a-InGaZnO$_4$ obtained at a quenching rate of 270 K ps⁻¹, O atom (bonded to 2 In and 2 Zn; 3.80 Å from the defect) at an O vacancy (charge +2; the missing O was bonded to 1 In, 1 Ga and 1 Zn; nearest metals In at 2.6 Å, Zn at 2.7 Å, Zn at 2.8 Å, Ga at 2.9 Å and In at 3.1 Å) by r²SCAN (remark: not checked against measurements; a learned potential made the glass; includes a lasting rearrangement of the glass; without the cell's charged background, about 0.2 eV higher per unit of positive charge; with the core hole its sign may differ) → initial-state O 1s binding-energy shift (relative to its element's mean in the defect-free film) 0.56 eV, initial-state O 1s binding-energy shift (relative to the same atom without the defect) 0.48 eV